DFT results

We ran r2SCAN+rVV10 on Mg2TeS in R3m and found that its formation energy is -1.3 eV/atom.
When Ag2CdSiO4 in I-4 is calculated with r²SCAN, the formation energy is -1.5 eV/atom.